[rev-vdW-DF2] Al(CH3)2 adsorbed on Al/Ni-terminated NiAl(110): q_ads (Bader) = 0.48 e, adsorption-induced work function shift Δφ for a surface area of 0.94 nm² per adsorbate = -0.14 eV, top harmonic vibrational frequency of the adsorbed species = 2989 1/cm
[rev-vdW-DF2] OH-covered Al/Ir-terminated IrAl(110), 1.02 nm² cell (remark: not checked against measurements; the surface itself rearranges; lies above a mixture of thinner and denser layers in rev-vdW-DF2): integral formation energy per adsorbate at 9.8 nm⁻², H2O(g)/H2(g) references = -0.63 eV
[DD-r2SCAN] beta-trisilicon tetranitride, vacant nitrogen site paired with a magnesium atom occupying a silicon lattice site, on the N site with 3 Si neighbours at a mean 1.73 Å, net spin 0 μB at charge +1 and 1 μB at charge 0 (remark: one charge is never the lowest (negative U); from an extrapolated curve; such barriers missed their lab check, and real ones can be far lower): classical activation energy for electron capture at charge +1, from the CC diagram = 0.87 eV, classical barrier to hole trapping by the defect in charge state 0, from configuration-coordinate curves = 0.03 eV
[r2SCAN+rVV10] perovskite SrTiO3 with 1 Mg_Ti and 2 Ta_Ti substitutions in 8 formula units, lowest arrangement found, stress-free, space group P1 (remark: not checked against measurements; its symmetry isn't settled): average distance from Ti to its bonded neighbors = 1.952 Å, smallest nearest-neighbor distance around Ti = 1.845 Å, effective co-ordination number of titanium = 5.8, largest titanium shift from the ideal position = 0.11 Å, largest oxygen shift from the ideal position = 0.32 Å
[CCSD(T)//PBE0-D3(BJ)] gas-phase reaction C2H6 → 2 CH3: enthalpy change for the reaction at 298 K = 372.4 kJ/mol
[PBEsol on HSE06 geometries] zinc-blende GaP (space group F-43m), vacancy of Ga next to a vacancy of P, charge +2, spin 1, about Cs symmetry: total spin population on the Ga atoms = 0.27 electrons, total spin population on the P atoms = 1.74 electrons
[r2SCAN ΔSCF on r2SCAN+rVV10 geometries] clean Ir(111) surface, surface Ir atom (bonded to 9 Ir, and to C and Cr of the adsorbate; 0.2 Å above the adsorbate-free surface's top heavy atom) beside reacted Cr(CO)6 (split into C4CrO4 (on Ir) and 2 × CO (on Ir)), coverage 0.98 per nm² (remark: its lab check passed, but had no case like this; other products may be lower): Ir 4f7/2 binding energy (referenced to the Fermi level, calibrated to one measured line) = 60.66 eV, XPS chemical shift of Ir 4f7/2 from the substrate component = -0.15 eV, initial-state part of BE(Ir 4f7/2) − BE(substrate Ir 4f7/2) = -0.32 eV, Ir 4f7/2 final-state shift vs. the substrate line = 0.17 eV
[transition-state theory on CCSD(T)//PBE0-D3(BJ) with Lindemann falloff] the gas-phase reaction Al(C2H5)2(acac) → AlH(C2H5)(acac) + C2H4, acac: acetylacetonate (remark: the same calculation in ωB97M-V missed its lab check on main-group rates): log10 k(T, p) in s⁻¹ for T = 300 °C, p = 100 Pa, bath gas N2 = -7.9